Calculated properties

[r²SCAN] glassy Sn0.4Ga0.23In0.19Zr0.18O1.79 (remark: a learned potential made the glass): static dielectric constant = 15.0
[r²SCAN] glassy In0.56Mg0.24Si0.2O1.48 (remark: a learned potential made the glass): static dielectric constant = 14.6
[r²SCAN] glassy HfSiOx (Hf:Si = 56:44) (remark: a learned potential made the glass): static dielectric constant = 10.1
[r²SCAN] amorphous Hf54Si23Zr23 oxide (remark: a learned potential made the glass): static dielectric constant = 15.4